formula, symmetry, system, method, remark, result
NH3(ad) → NH2(ad) + H(ad) on EtCp/Mo(110) (EtCp precoverage 2.3 × 10¹⁴ cm⁻²), -, simulation cell of 1.75 nm² in the surface plane, optB88-vdW//rev-vdW-DF2, the same calculation in rev-vdW-DF2 missed its lab check on clean surfaces' barriers; the clean surface's cell may differ in width, "energy of the transition state less that on the clean surface, both relative to the gas 0.38 eV"
CH3CH(CH3)CH3* → CH3CH(CH2)CH3* + H* step on a θ-CuAl2(101) slab with mixed Al/Cu termination, -, -, RPBE//rev-vdW-DF2, -, energy of the transition state relative to the gas-phase reactant 1.96 eV
"hydroxylated α-Al2O3(0001), with 15.3 bridging OH per nm²", -, "reaction O-SiH3* + H2O → O-SiH2(OH)* + H2 (co-reactant's ligand exchange; following O-H* + SiH3(NiPr2) → O-SiH3* + HNiPr2; the grafted Si is bonded to one O of the surface), periodic cell with a 1.37 nm² cross section", transition-state theory on rev-vdW-DF2//r2SCAN+rVV10, r2SCAN+rVV10 missed its lab check on barriers, "log10 of the rate constant of crossing the barrier in s⁻¹ (from the adsorbed state, 300 °C) -1.8; log10 of the rate constant of crossing the barrier in s⁻¹ (from the adsorbed state, 400 °C) 0.1"
"(In, Nb) co-doped SrHfO3 perovskite (1 In and 1 Nb on Hf sites per 8 f.u.)", -, "most favorable arrangement found, cell and ions relaxed, space group P-1, referred to pseudo-cubic axes a ≤ b ≤ c", PBEsol on r2SCAN+rVV10 geometries, not checked against measurements, mean Born effective charge of Sr along a 2.48 e; mean Born effective charge of Sr along b 2.54 e; mean Born effective charge of Sr along c 2.54 e; mean Born effective charge of Hf along a 5.76 e; mean Born effective charge of Hf along b 5.76 e; mean Born effective charge of Hf along c 5.70 e
elemental ruthenium, "P63/mmc, no. 194", "S randomly substituted for Ru, 6.2 defects per 100 lattice sites", r2SCAN on PBEsol geometries, -, density of states at the Fermi level 0.82 states/(eV atom)
amorphous GaZnO_x (Ga/Zn = 1/5), -, "Zn atom (bonded to 4 O at 1.95 to 1.99 Å) (the higher in coupling of 2 such), pristine, quenched model 7", LAK on r2SCAN geometries, such values missed their lab check; a learned potential made the glass, quadrupole coupling C_Q of ⁶⁷Zn 14.3 MHz
H2 adsorbed on Al-terminated γ-TiAl(110) precovered with 17.5 Al per nm², -, simulation cell of 1.37 nm² in the surface plane, rev-vdW-DF2, this method missed its lab check on clean surfaces; an adsorbed state may be short-lived, adsorption energy (negative if bound) -0.04 eV; change in adsorption energy from the clean surface (positive if weaker) 0.01 eV
amorphous GaZnO_x (Ga/Zn = 5/1), -, "O atom (bonded to 2 Ga; 3.20 Å from the defect) at an O vacancy with one H 2.9 Å away (charge -1; as H on metal; the missing O was bonded to 3 Ga; the metals nearest to the vacant site are Ga at 1.5 Å, Ga at 1.6 Å, Ga at 2.1 Å, Ga at 3.1 Å and Ga at 3.5 Å)", HSE06 on r2SCAN geometries, such values missed their lab check; a learned potential made the glass; metals trap two of the electrons, quadrupole coupling C_Q of ¹⁷O 5.29 MHz
hydroxylated α-cristobalite SiO2(101) with 4.9 single silanols per nm², -, "reaction O-Cu(dmap)* + N2H4 → O-Cu(NHNH2)* + Hdmap (co-reactant's ligand exchange; following O-H* + Cu(dmap)2 → O-Cu(dmap)* + Hdmap; the grafted Cu is bonded to one O and one OH of the surface; dmap = 1-dimethylamino-2-propoxo), 1.63 nm² slab cell", r2SCAN+rVV10, the reference surface relaxed to a lower form, length of the new Cu-N bond in the product 1.80 Å
"Si(111), with one Cl on each top Si atom", -, "etch step F2(g) → F (on its neighbour Si) + F (on the site's own Si), with the surface's Si-Si and Si-Si (the named bond) parted, and Si-Cl formed (the first reaction of F2 near the Si-Si back bond of (*Si)2SiCl2; once the site has reacted with 1 Cl2), 1.15 nm² cell", r2SCAN+rVV10, not checked against measurements; an adsorbed atom starts beneath the surface; includes the strain of a crowded layer, adsorption energy before reaction (negative if bound) -0.12 eV; reaction energy (from the separated reactants to the product) -7.67 eV
iron monoaluminide, "Pm-3m, no. 221", [100] tensile deformation with full transverse and shear relaxation, r2SCAN, "this method missed its lab check; a lower, probably false magnetic state was set aside; run without spin, though a magnetic state lies lower at the highest stress; in r2SCAN an instability sets in before the peak", ideal tensile strength (first peak of the true stress) 23.2 GPa; ratio of the ideal strength to the Young's modulus 0.115
Co impurity at the coincidence-matched Rh(111)/Ta(110) (bcc) heterointerface, -, "1 solute per 0.75 nm², 6:5 surface unit cell match, twist angle 19.5°, Ta strain -0.4% and -2.4%", RPBE, "not checked against measurements; an idealized interface, with no sites tried inside the Ta", segregation energy from a substitutional site in bulk Rh (negative if bound) (most stable site) -0.04 eV
Bi3SbTe6, "R-3m, no. 166", "Na_i, alloy with an ordered atomic arrangement", r2SCAN+rVV10 with HSE06 band edges, a lower state may be missing; this method missed its lab check, highest stable charge 1 e; lowest stable charge 0.00 e
"Tb-doped, O-deficient tetragonal ZrO2 (P42/nmc) with Tb on 18.8% of cation sites and compensating vacancies on 4.69% of O sites", -, "0 GPa, Zr26Tb6O61 quasirandom supercell, single configuration", r2SCAN+rVV10, not checked against measurements; nearer to cubic than to tetragonal, shortest edge of the pseudocubic cell 5.149 Å; middle edge of the pseudocubic cell 5.155 Å; longest edge of the pseudocubic cell 5.157 Å
trinickel silicide, "Pm-3m, no. 221", "chemical (antisite) disorder, LRO parameter S = 0.74 (S = 1 ordered, S = 0 random), ferromagnetic starting moments, static lattice, direction-averaged", LDA + Kubo-Greenwood on PBEsol geometries, "not checked against measurements; unreliable and perhaps mostly an artifact, as the method gives even the perfect crystal a sizable resistivity; the host has few or slow carriers, so it may be off severalfold", residual resistivity of one spin channel alone (spin parallel to the starting moments) 250 μΩ cm; residual resistivity of one spin channel alone (spin antiparallel to the starting moments) 250 μΩ cm
CoSn, "P6/mmm, no. 191", "shear displacement by [0001] across the (11-20) plane, glide plane in the 1.31 Å interlayer gap", r2SCAN, "not checked against measurements; an electronic state is unsure; a lower, probably false magnetic state was set aside", unstable stacking fault energy (relaxed only along the normal) 2312 mJ/m²; fraction of the slip at the energy's maximum (relaxed only along the normal) 0.5